DFT results

compound & system & theory & highest Hirshfeld spin population of any monatomic H ligand on the central Si atom & Hirshfeld spin population on the butyl ligand \\
\hline
gaseous SiH3(nBu)⁺ & doublet, cation of: butylsilane & ωB97X-D3(BJ) & 0.04 & 0.74 \\